Simulation summary

Compound & Symmetry & System & Method & Heat of solution of S on N's site [eV] & Heat of solution of S on N's site at saturation [eV] & Change of volume by one atom of S on N's site [Å³] \\
\hline
InHf$_3$N$_2$ & P6$_3$/mmc & S as a dilute alloying solute & r2SCAN & -1.36 & 1.65 & 11.6 \\